DFT results

Task: estimate the rev-vdW-DF2 result for solid Fe3(CO)9Te2 (molecular crystal, space group P-1, 2 formula units per primitive cell) (remark: this method missed its lab check on differences between like compounds; probably too high, as the crystal has no thermal expansion or disorder).
Answer: sublimation entropy at 298 K and 1 bar 246 J/(mol K)